Simulation summary

HSE06 run on tetragonal AgGaSnS4 [I-4] finished: calculated band gap = 2.59 eV